Simulation summary

formula; symmetry; theory; energy of formation [eV per atom]; observed
Mg3P2; P4_2/nmc, #137; r2SCAN+rVV10; -0.8; Mg3P2 (cubic, Ia-3): formation enthalpy -466 kJ/mol
Ti4SnSe8; R-3m, #166; r2SCAN+rVV10; -1.2; -
Mo2O5; I-4, #82; hybrid DFT (HSE06); -1.9; -
KLuZnTe3; Cmcm, #63; r2SCAN+rVV10; -1.2; -